DFT-r2SCAN predicts that Zr8C4N3 in C2/m has a net magnetic moment of 0.00 μB per atom. DFT-r2SCAN gives Cu7Ge3 in C2/m a net magnetic moment of 0.00 μB per atom. r²SCAN+rVV10 predicts that Mo2NiS4 in P-3m1 has a net magnetic moment of 0.00 μB per atom. r²SCAN+rVV10 predicts that Cu2InBSe4 in I-42m has a net magnetic moment of 0.00 μB per atom. r²SCANh predicts that PbHf7(CN2)16 in C2 has a net magnetic moment of 0.00 μB per atom. DFT-r2SCAN predicts that Mg2CaP2 in P-3m1 has a net magnetic moment of 0.00 μB per atom. DFT-r2SCAN gives Cd4PdSr in Pmma a net magnetic moment of 0.00 μB per atom. r²SCAN+rVV10 predicts that Sc4AsSe3 in Pmmm has a net magnetic moment of 0.00 μB per atom. r²SCAN+rVV10 predicts that KGe3As3 in Pbam has a net magnetic moment of 0.00 μB per atom. DFT-r2SCAN predicts that Ir2B in P63/mmc has a net magnetic moment of 0.00 μB per atom. DFT-r2SCAN gives Al4BaSe7 in Pmn21 a net magnetic moment of 0.00 μB per atom. DFT-HSE06 gives FeCs3O3 in P21/c a net magnetic moment of 0.00 μB per atom.